| crystal | symmetry | case | method | remark | result |
|---|---|---|---|---|---|
| In$_3$Sc$_4$N$_7$ | C2/m, #12 | uniaxial strain ε = +1% along [010] | PBE | - | lowest optical phonon at the zone centre (negative if imaginary) 128.9 cm⁻¹; mean electronic relative permittivity 9.632; long-wavelength refractive index (mean over directions) 3.103 |
| Al2PSb | R3m | at 2 GPa | r2SCAN | - | lowest optical phonon at the zone centre (negative if imaginary) 76.25 cm⁻¹ |
| In3P2As | Imm2 | - | PET-OMAD-S+D3(BJ) (machine-learned potential) | - | lowest optical phonon at the zone centre (negative if imaginary) 55.05 cm⁻¹ |
| Al$_5$P$_4$Sb | Imm2, #44 | - | PET-MAD-S 1.6 (machine-learned potential) | - | lowest optical phonon at the zone centre (negative if imaginary) 73.73 cm⁻¹ |
| MoWSe$_4$ | P$\bar{6}$m2, #187 | biaxially strained by +3% in the (0001) plane | LDA | - | lowest optical phonon at the zone centre (negative if imaginary) 25.55 cm⁻¹ |
| NbZr$_2$CN$_2$ | Pm, #6 | - | MACE-MPA-0 (machine-learned potential) | - | lowest optical phonon at the zone centre (negative if imaginary) 128.3 cm⁻¹ |
| hcp Fe | P63/mmc | - | MEAM (force field) | - | lowest optical phonon at the zone centre (negative if imaginary) 127.3 cm⁻¹ |
| Cd4SSeTe2 | Pm, #6 | - | PET-OMAD-S (machine-learned potential) | - | lowest optical phonon at the zone centre (negative if imaginary) 29.20 cm⁻¹ |
| CuAl | R$\bar{3}$m, #166 | - | EAM (force field) | doubtful: it relaxed to a cell whose proportions differ from the given one's by over 8% | lowest optical phonon at the zone centre (negative if imaginary) 113.5 cm⁻¹ |
| zinc-blende BP | F$\bar{4}$3m, #216 | biaxially strained by -3% in the (001) plane | PBEsol | - | lowest optical phonon at the zone centre (negative if imaginary) 846.3 cm⁻¹ |
| Cd$_2$AsI | R3m, #160 | - | optB88-vdW | - | lowest optical phonon at the zone centre (negative if imaginary) 33.51 cm⁻¹ |
| ZnCd | Fd$\bar{3}$m, #227 | - | PET-OMat-S (machine-learned potential) | - | lowest optical phonon at the zone centre (negative if imaginary) 66.57 cm⁻¹ |